## Pb3SnS4 (R-3m, #166), +2.4% biaxial strain in the (0001) plane
hybrid DFT (HSE06) results
cell volume per atom: 27 Å³/atom

## Co3RhFe2Ga2 (Fmmm, #69)
HISS results
cell volume per atom: 13 Å³/atom

## Na3BiS4 (I-42m)
DFT (PBEsol) results
cell volume per atom: 29 Å³/atom

## Ag3TaTe4 (P-43m)
PET-OMat-S (machine-learned potential) results
cell volume per atom: 34 Å³/atom